Calculated properties

According to DFT-PBEsol, BaSrNH (Cm) has a mean distance from Ba to its 6 nearest neighbours of 2.794 Å and a mean distance from Sr to its 6 nearest neighbours of 2.690 Å.
At the HSE06+D3 level, BaSrSI2 (P1) shows a mean distance from Ba to its 6 nearest neighbours of 3.305 Å.
At the hybrid DFT (HSE06) level, BaSrZr2As4O16 (C2/m) shows a mean distance from Ba to its 6 nearest neighbours of 2.770 Å and a mean distance from Sr to its 6 nearest neighbours of 2.686 Å.
At the hybrid DFT (HSE06) level, Ba4Sr2N3H3 (C2/m) shows a mean distance from Ba to its 6 nearest neighbours of 2.842 Å and a mean distance from Sr to its 6 nearest neighbours of 2.741 Å.